Calculated properties

crystal, symmetry, functional, remark, energy relative to the wurtzite structure [meV/atom]
CdSe, P63/mmc, DFT (LDA), doubtful: it includes the strain energy of another functional's geometry, 119.9